Simulation summary

At the optB88-vdW level, InCo₄NiSe₈ (F-43m, no. 216) shows a density of states within about 0.4 eV of the Fermi level of 0.525 states/eV per atom.
At the SOGGA11 level, TcPdO₄ (P2₁/c, no. 14) (remark: doubtful: a missing or small moment may come from starting with too little spin, or none) shows a density of states within about 0.4 eV of the Fermi level of 0.541 states/eV per atom.
According to GGA-PBEsol, Y2C3 (I-43d) (-1% uniaxial strain along [110]) has a density of states within about 0.4 eV of the Fermi level of 0.339 states/eV per atom, an energy relative to the unstrained cell of 0.327 meV/atom and a uniaxial stress, positive in tension of -1.045 GPa.
According to PBEsol+SOC, MgNi₂Te₃ (P6₃22, no. 182) (+1.6% (0001) biaxial strain) has a density of states within about 0.4 eV of the Fermi level of 0.610 states/eV per atom, an energy relative to the unstrained cell of 3.630 meV/atom and a mean in-plane stress, positive in tension of 1.847 GPa.
At the GGA-PBEsol level, Ca2V3O8 (C2/m) (-1.5% biaxial strain in the (001) plane) shows a density of states within about 0.4 eV of the Fermi level of 0.510 states/eV per atom, a spin polarisation near the Fermi level of 70.59 %, a largest spin moment on one atom of 0.860 μB, an energy relative to the unstrained cell of 3.827 meV/atom and a mean in-plane stress, positive in tension of -2.432 GPa.
According to HSE06, ReSnTeS2Se (Cm) has a density of states within about 0.4 eV of the Fermi level of 0.278 states/eV per atom.
According to GGA-PBEsol, UCo₂Si₂ (Fmmm, no. 69) (+1% (001) biaxial strain) has a density of states within about 0.4 eV of the Fermi level of 1.576 states/eV per atom, a spin polarisation near the Fermi level of 8.72 %, a largest spin moment on one atom of 1.325 μB, an energy relative to the unstrained cell of 1.538 meV/atom and a mean in-plane stress, positive in tension of 0.395 GPa.
According to optB86b-vdW, NiSn4 (P3121) has a density of states within about 0.4 eV of the Fermi level of 0.453 states/eV per atom.
At the OFR2 level, HfZr₆N₇ (R-3m, no. 166) shows a density of states within about 0.4 eV of the Fermi level of 0.335 states/eV per atom.
According to PBEsol+SOC, TaTiIr₁₀ (Pmmm, no. 47) has a density of states within about 0.4 eV of the Fermi level of 0.769 states/eV per atom.
According to GGA-PBEsol, FeIr₂Zn (P4/mmm, no. 123) has a density of states within about 0.4 eV of the Fermi level of 0.924 states/eV per atom, a largest spin moment on one atom of 2.162 μB and an orbital moment of the most magnetic element of 0.084 μB.
At the optPBE-vdW level, D024 TiPt₃ (P6₃/mmc, no. 194) ([0001]–[11-20] shear strain: +2.25%) shows a density of states within about 0.4 eV of the Fermi level of 0.604 states/eV per atom.
At the r²SCAN+D3(BJ) level, C6H12AgN2O8 (P-1) (at 2 GPa) (remark: doubtful: the average over energy may be far from the value at the Fermi level itself, and can even change the other way) shows a density of states within about 0.4 eV of the Fermi level of 0.097 states/eV per atom.
At the r²SCAN level, Mo5CrN6 (C2/m) shows a density of states within about 0.4 eV of the Fermi level of 0.492 states/eV per atom, a spin polarisation near the Fermi level of 6.93 % and a largest spin moment on one atom of 2.549 μB.
According to BEEF-vdW, W₅MoN₆ (P3m1, no. 156) (+1% (0001) biaxial strain) has a density of states within about 0.4 eV of the Fermi level of 0.714 states/eV per atom, an energy relative to the unstrained cell of 2.895 meV/atom and a mean in-plane stress, positive in tension of 4.003 GPa.
At the GGA-PBEsol level, Lu₆TaO₁₂ (R-3, no. 148) (-3% biaxial (0001) strain at constant perpendicular cell length) shows a density of states within about 0.4 eV of the Fermi level of 0.416 states/eV per atom, an energy relative to the unstrained cell of 33.20 meV/atom and a mean in-plane stress, positive in tension of -14.57 GPa.
According to r²SCAN, ordered CdS₀.₁Se₀.₁Te₀.₈ (C2/m, no. 12) has a density of states within about 0.4 eV of the Fermi level of 0.296 states/eV per atom.
According to r²SCAN, Fe₁₃Ge₃ (Pm-3m, no. 221) (+1.5% biaxial (001) strain at constant perpendicular cell length) has a density of states within about 0.4 eV of the Fermi level of 0.632 states/eV per atom, a spin polarisation near the Fermi level of -44.73 % and a largest spin moment on one atom of 2.902 μB.
According to SG4, Ag3AlB8 (P6/mmm) has a density of states within about 0.4 eV of the Fermi level of 0.233 states/eV per atom.
According to rev-vdW-DF2, MoSn3S7Te (P3m1) has a density of states within about 0.4 eV of the Fermi level of 0.422 states/eV per atom.
According to optB86b-vdW, Rh₅PtAl₆ (Cmmm, no. 65) has a density of states within about 0.4 eV of the Fermi level of 0.327 states/eV per atom.
At the HSE06 level, Co3Pt4Cu5 (P3m1) (remark: doubtful: the cell isn't fully relaxed) shows a density of states within about 0.4 eV of the Fermi level of 0.402 states/eV per atom, a spin polarisation near the Fermi level of -10.14 % and a largest spin moment on one atom of 2.284 μB.
At the AM05 level, ZrNbC (P-3m1) shows a density of states within about 0.4 eV of the Fermi level of 0.748 states/eV per atom.
According to GGA-PBEsol, BaCrS2 (P4/nmm) (spins parallel) has a density of states within about 0.4 eV of the Fermi level of 0.258 states/eV per atom, a spin polarisation near the Fermi level of 40.77 % and a largest spin moment on one atom of 3.365 μB.
According to r²SCAN, MgCu7S5Se3 (P3m1) has a density of states within about 0.4 eV of the Fermi level of 0.754 states/eV per atom.
According to GGA-PBEsol, IrRuRh₄Ni₂Al₈ (Imm2, no. 44) has a density of states within about 0.4 eV of the Fermi level of 0.381 states/eV per atom.
According to rev-vdW-DF2, Ni2CuAuSe8 (C2/m) (on the lattice of Ni2CuAuTe8) has a density of states within about 0.4 eV of the Fermi level of 0.541 states/eV per atom.
According to LDA+SOC, TaMo₃Se₈ (P-6m2, no. 187) (+1.6% biaxial (0001) strain at constant perpendicular cell length) has a density of states within about 0.4 eV of the Fermi level of 0.202 states/eV per atom.
At the SCAN level, Au₃InSb₂ (Cmcm, no. 63) ([100] axis strained uniaxially by +1%) shows a density of states within about 0.4 eV of the Fermi level of 0.345 states/eV per atom, an energy relative to the unstrained cell of 0.358 meV/atom and a uniaxial stress, positive in tension of 0.200 GPa.
At the HSE12 level, Ni₁₂AlSi₃ (P4/mmm, no. 123) shows a density of states within about 0.4 eV of the Fermi level of 0.476 states/eV per atom.
At the r²SCAN level, TaVO₄ (Pmn2₁, no. 31) (constrained to the TaNbO₄ lattice) shows a density of states within about 0.4 eV of the Fermi level of 0.274 states/eV per atom, a spin polarisation near the Fermi level of 74.57 % and a largest spin moment on one atom of 1.929 μB.
According to vdW-DF, VMoWReSe₈ (Pmm2, no. 25) has a density of states within about 0.4 eV of the Fermi level of 0.541 states/eV per atom.